## Ge$_{2}$SeSn$_{4}$Te$_{5}$ in #156, (0001) biaxial strain, ε = +3%
PBE results
remark: doubtful
mean electron mass: 0.19 m_e